First-principles data

B5P2AsSb2 [C2], (100) surface plane, 3.8-Å-thick slab | r2SCAN (remark: doubtful) | work function: 4.73 eV
Sc4PtNi3 [R-3m], (11-20) surface, 8.9 Å film | PBEsol | work function: 3.58 eV
BiInMg [F-43m], (110) surface plane, 5.0-Å-thick slab | SG4 (remark: doubtful) | work function: 3.63 eV
HfNbMn2 [P4/mmm], (110) surface, 8.7 Å film | PBEsol | work function: 4.48 eV
RuIrO4 [I41md], (110) surface, 11.2 Å film | MS-B86bl | work function: 5.64 eV
InPt2Ca2 [C2/c], (010) surface plane, 11.3-Å-thick slab | r²SCAN+SOC | work function: 3.38 eV
Pd7In3 [C2/m], (010) surface, 8.2 Å film | r2SCAN | work function: 4.49 eV
ZnZr3N [Cmcm], (110) surface plane, 9.5-Å-thick slab | HSE06 | work function: 3.18 eV
Y8Ti, (100) film, about 10 Å thick ({110} on the underlying cubic axes), with Sc for the outermost Y | LDA | work function: 3.40 eV
C40 TaGe2, (0001) surface plane, 4.5-Å-thick slab | PBEsol (remark: doubtful) | work function: 4.37 eV
AlNiPt2Co2, (010) surface slab, approximately 7 Å thick, indexed in the ordered unit cell, with Cu on the outermost Al sites | HISS (remark: doubtful) | work function: 4.46 eV
In2NiPt3La2 [P3m1], (11-20) surface plane, 4.6-Å-thick slab | r2SCAN | work function: 3.28 eV
Mo3Ta4 [C2/m], (100) surface plane, 5.1-Å-thick slab | r²SCAN+rVV10 | work function: 4.32 eV
RhIn2 [Fm-3m], (111) surface, 7.2 Å film | HISS | work function: 4.15 eV
Pd2LaGeSb [P4/nmm], (110) surface plane, 6.7-Å-thick slab | HSE12 | work function: 4.10 eV
Al5TaTi4 [P4/mmm], (110) surface plane, 5.9-Å-thick slab | r²SCAN+SOC | work function: 4.13 eV
Sn4CuNiCa2 [Amm2], (010) surface plane, 6.5-Å-thick slab | LDA | work function: 3.93 eV
Ag4BaSb2 [P4_2/mnm], (100) surface plane, 4.2-Å-thick slab | r2SCAN | work function: 3.94 eV
TaB2 [I41/amd], (100) surface, 4.8 Å film | PBEsol | work function: 5.24 eV [experiment: TaB2 (P6/mmm): work function 4.09 eV (298 K)]
InZrSc2 [I4/mmm], (100) surface plane, 10.9-Å-thick slab | vdW-DF-cx | work function: 3.53 eV
Ag2Ta3 [I4/mmm], (110) surface plane, 9.5-Å-thick slab | PBEsol | work function: 4.72 eV
GaZnRhIr [F-43m], (110) surface plane, 6.3-Å-thick slab | r2SCAN | work function: 4.85 eV
Co3U2Si [P6_3/mmc], (10-10) surface plane, 4.4-Å-thick slab | rVV10 | work function: 3.74 eV
TaHfS2Se2 [Cm], two-dimensional (2D) nanosheet, 2 layers thick | rev-vdW-DF2 (remark: doubtful) | work function: 5.48 eV
In2Rh3Mg [P-3m1], (10-10) surface plane, 7.7-Å-thick slab | r2SCAN (remark: doubtful: the k-mesh, or the interpolation on it, may be too coarse) | work function: 4.35 eV
monoclinic Bi2Rh, (010) surface plane, 13.6-Å-thick slab | PBEsol | work function: 4.25 eV
BaCuGa3 [I4mm], (100) surface, 6.6 Å film | HSE06 | work function: 3.28 eV
Al2NiRh, (110) surface slab, about 12 Å thick, with titanium in place of the outermost aluminum | HSE06 | work function: 4.53 eV
Au3Ni4 [I4/mmm], (100) surface plane, 5.5-Å-thick slab | vdW-DF2 | work function: 4.79 eV
Ni3Ti3GeSi2 [P-62m], (10-10) surface plane, 10.5-Å-thick slab | HSE06 | work function: 3.59 eV
ZrSeTe, neutral Te vacancy in a sheet, 48-site supercell | BEEF-vdW (remark: doubtful) | work function: 5.01 eV
Al3PtCo2, (110) surface slab, film thickness ~8 Å, plane indexed on the ordered lattice | PBEsol | work function: 5.00 eV